First-principles data

orthorhombic NbRuPtCu in Pmmm by GGA-PBEsol => B0 255 GPa
TaRu2Sb in P4/mmm by GGA-PBEsol => B0 239 GPa
orthorhombic ordered Mg0.5Zn0.5Hf1.25Zr0.75 in Imm2 by PET-OMat-S (machine-learned potential) => B0 73 GPa
pyrite-type GeO2 by r²SCAN => B0 282 GPa; vs observed: GeO2 (rutile, P42/mnm): bulk modulus = 258 GPa (K' assumed 7)
VNb2C2 in Immm by MACE-MPA-0 (machine-learned potential) => B0 255 GPa
monoclinic ordered InSe0.5S0.5 in P2/m by PET-OMAD-S (machine-learned potential) (remark: doubtful: it relaxed to a cell whose proportions differ from the given one's by over 8%) => B0 30 GPa
orthorhombic CaMg in Cmmm by GGA-PBEsol => B0 27 GPa
monoclinic Nb2Mo3 in C2/m by GGA-PBEsol => B0 241 GPa
cubic TiTaMo2 in F-43m by GGA-PBEsol => B0 218 GPa
rhombohedral Ru3Mo3Al2 in R32 by GGA-PBEsol => B0 245 GPa
Ca4Bi2O in I4/mmm by GGA-PBEsol => B0 49 GPa
tetragonal ordered Rb1.5K0.5S in P-4m2 by SevenNet-l3i5+D3(BJ) (machine-learned potential) => B0 17 GPa